Computed values

According to HSE06, NaLiPuO3 in P21/m has a calculated least direct gap of 2.83 eV. At the HSE06 level, matlockite-type SrClF shows a calculated least direct gap of 7.36 eV and a calculated band gap with spin-orbit coupling of 7.32 eV.